Computed values

| compound | symmetry | theory | shear modulus [GPa] | Young's modulus [GPa] | Poisson ratio | density [g/cm³] | hydrostatic bulk modulus [GPa] | universal anisotropy index |
|---|---|---|---|---|---|---|---|---|
| Ba₄SrSb₃O₁₂ | Im-3m | r2SCAN meta-GGA | 73.3 | 184 | 0.26 | 6.46 | 127 | 0.15 |